DFT results

We ran PBEsol on HSE06 geometries on the La_Zr-W_Hf complex in HZO [Pc] (polar orthorhombic phase, Hf and Zr in alternate (001) planes, charge -1, spin 1, about C1 symmetry, nucleus: Zr with 7 O at 2.04 to 2.25 Å, 3.43 Å from the atom with the most spin) (remark: not checked against measurements; the sign means little, as η is near 1) and found that its quadrupole coupling eQVzz/h of ⁹¹Zr is 15.3 MHz.
We ran DD-PBE0 on HSE06 geometries on an Ag_Zr center in baddeleyite (zirconia) (charge 0, spin 1/2, about C1 symmetry, nucleus: Zr with 7 O at 2.05 to 2.29 Å, 2.12 Å from the atom with the most spin) (remark: a lower, rearranged state exists) and found that its quadrupole coupling eQVzz/h of ⁹¹Zr is -17.4 MHz and its net spin on the atom (in its Voronoi cell) is -0.008 electrons.